Computed values

Q: What does rev-vdW-DF2 give for the reaction cyclo[CH(SiI)CHCHCHCH]* → cyclo[CH(Si)CHCHCHCH]* + I* on Si-terminated IrSi(011) (axes b < a < c)?
A: The I-Si bond length in the transition state (breaking bond) is 5.42 Å, the ν‡ (magnitude of the imaginary frequency, fixed slab) is 34 cm⁻¹, the net adsorbate charge at the transition state from Bader analysis is -0.61 e and the ΔZPE‡ (forward) is -0.03 eV.

Task: estimate the rev-vdW-DF2 result for cyclo[CH(SiI3)CHCHCHCH](ads) → cyclo[CH(SiI2)CHCHCHCH](ads) + I(ads) on the Si-terminated (111) surface of C54-TiSi2 (remark: the barrier may be too low, as DFT didn't follow the whole path).
Answer: I-Si bond length in the transition state (breaking bond) 3.13 Å, ν‡ (magnitude of the imaginary frequency, fixed slab) 22 cm⁻¹, net adsorbate charge at the transition state from Bader analysis -0.58 e and ΔZPE‡ (forward) -0.04 eV

Task: estimate the rev-vdW-DF2 result for the reaction cyclo[CH(SiI3)CHCHCHCH]* → cyclo[CH(SiI2)CHCHCHCH]* + I* on Si-terminated hexagonal MoSi2(10-11).
Answer: I-Si bond length in the transition state (breaking bond) 2.70 Å, ν‡ (magnitude of the imaginary frequency, fixed slab) 27 cm⁻¹, net adsorbate charge at the transition state from Bader analysis -1.24 e and ΔZPE‡ (forward) -0.01 eV

Task: estimate the rev-vdW-DF2 result for the I-transfer step from adsorbed SiI3 to the Mo(321) surface, SiI3* → SiI2* + I* (remark: a reactant or product has no intact minimum; further bonds break past the saddle).
Answer: I-Si bond length in the transition state (breaking bond) 2.90 Å, ν‡ (magnitude of the imaginary frequency, fixed slab) 35 cm⁻¹, net adsorbate charge at the transition state from Bader analysis -0.80 e and ΔZPE‡ (forward) 0.00 eV